PBEsol+D3(BJ) gives triclinic AlIn3Ga2As6 (P1, No. 1) (remark: doubtful: it includes the strain energy of another functional's geometry) an energy relative to the composition-weighted average of In2GaAs3 and Al2GaAs3 in their Cc forms of 3.766 meV atom⁻¹.
LAK predicts that triclinic AlInGaAs3 (P1, No. 1) (remark: doubtful: it includes the strain energy of another functional's geometry) has an energy relative to the composition-weighted average of In2GaAs3 and Al2GaAs3 in their Cc forms of 5.926 meV atom⁻¹.